Within r²SCAN+rVV10, the (101) surface of magnesium niobate (MgNb2O6) (P42/mnm, #136) is found to have a surface formation energy of 1.43 J/m^2.

Within r²SCAN, a (111)-oriented pyrochlore Ce2Nd2O7 surface is found to have a surface formation energy of 0.71 J/m^2.

Within r²SCAN+D4, a (010)-oriented ZrSe5 surface (Cmcm, #63) is found to have a surface formation energy of 0.11 J/m^2.

a (20-1)-oriented Ba16ZrSn7O32 surface (C2/m, #12) was studied in r²SCAN, where its surface formation energy equals 0.56 J/m^2.

a (100)-oriented spinel zinc orthostannate surface (Fd-3m, #227) was studied in r²SCAN, where its surface formation energy equals 1.18 J/m^2.

The (010) surface of V5GaC2 (Immm) was studied in r²SCAN, where its surface formation energy equals 2.79 J/m^2.

a (111)-oriented Fe2Ge3O8 surface (C2/m, #12) was studied in r²SCAN, where its surface formation energy equals 0.88 J/m^2.

Within r²SCAN, the (22-1) surface of Zr5O2 (C2/c) is found to have a surface formation energy of 1.80 J/m^2.

Within r²SCAN, a (211)-oriented Eu2VO4 surface (I4/mmm, #139) is found to have a surface formation energy of 1.27 J/m^2.

a (02-21)-oriented Ta2V3Os surface (R-3m, #166) was studied in r²SCAN, where its surface formation energy equals 3.26 J/m^2.

a (20-23)-oriented TaRu3 surface (P-6m2, #187) was studied in r²SCAN, where its surface formation energy equals 2.74 J/m^2.

a (110)-oriented Sc2Au2Tl surface (P4/mbm, #127) was studied in r²SCAN+rVV10, where its surface formation energy equals 1.49 J/m^2.

Within PBEsol, the (001) surface of cherepanovite (rhodium monoarsenide) is found to have a surface formation energy of 1.05 J/m^2.

Within r²SCAN, the (010) surface of CrSn15O32 (Fmmm) is found to have a surface formation energy of 1.37 J/m^2.

a (111)-oriented Fe3Ir8 surface (C2/m, #12) was studied in r²SCAN, where its surface formation energy equals 2.68 J/m^2.

Within r²SCAN, the (01-12) surface of V4Ru5Zn (R-3m) is found to have a surface formation energy of 2.77 J/m^2.

Within r²SCAN, a (150)-oriented Fe3Al2Si4 surface (Cmcm, #63) (no spin) is found to have a surface formation energy of 1.98 J/m^2.

Within r²SCAN, a (21-1)-oriented Ti3VMo surface (C2/m, #12) is found to have a surface formation energy of 2.17 J/m^2.

Within r²SCAN, a (110)-oriented MgCu2 surface (Fd-3m, #227) is found to have a surface formation energy of 1.43 J/m^2.

The (100) surface of silver molybdate (Ag2MoO4) (Fd-3m, #227) was studied in r²SCAN+U+rVV10 (remark: may be polar), where its surface formation energy equals 1.01 J/m^2.

Within r²SCAN, a (11-23)-oriented MoCr7 surface (R-3m, #166) is found to have a surface formation energy of 2.77 J/m^2.

Within r²SCAN, a (11-3)-oriented double perovskite Sr2ErMoO6 surface is found to have a surface formation energy of 1.13 J/m^2.

Within r²SCAN, a (211)-oriented Ca2GaPN4 surface (I-4, #82) (remark: may be polar) is found to have a surface formation energy of 1.56 J/m^2.

a (110)-oriented PtAg3 surface (Pm-3m, #221) was studied in r²SCAN, where its surface formation energy equals 1.26 J/m^2.

Within PBEsol, a (115)-oriented Cu15CdGa4 surface (P4/mmm, #123) is found to have a surface formation energy of 1.31 J/m^2.

Within r²SCAN, a (001)-oriented alpha-molybdenum monoboride surface is found to have a surface formation energy of 2.90 J/m^2.

Within r²SCAN, the (11-21) surface of Hf3MnFe8 (P3m1) is found to have a surface formation energy of 2.56 J/m^2.

Within r²SCAN, a (321)-oriented Zr6PtSn surface (Pm-3, #200) is found to have a surface formation energy of 1.78 J/m^2.

Within r²SCAN+rVV10, the (100) surface of Hg2ZnTe3 (Imm2) is found to have a surface formation energy of 0.30 J/m^2.

Within r²SCAN+rVV10, the (100) surface of Y5Ge2Sb2 (Cmce) is found to have a surface formation energy of 0.89 J/m^2.

Within r²SCAN, a (010)-oriented GdMnAl4 surface (Cmcm, #63) is found to have a surface formation energy of 1.37 J/m^2.

The (01-15) surface of Bi2AsS (R-3m) was studied in r²SCAN+rVV10, where its surface formation energy equals 0.22 J/m^2.